| compound | case | theory | remark | isotropic hyperfine coupling constant of ¹⁰⁷Ag [MHz] | ¹⁰⁷Ag dipolar hyperfine coupling T (A_∥ = a_iso + 2T) [MHz] |
|---|---|---|---|---|---|
| ZnO | complex formed by Ag on the Zn site and Si on the Zn site, charge +2, spin 1/2, about C1 symmetry, nucleus: Ag with 3 O at 2.06 to 2.13 Å, part of the defect and with the most spin | r2SCAN on HSE06 geometries | transition-metal guests' couplings missed their lab check; the orbital term is left out, and may be large | 63.7 | 21.9 |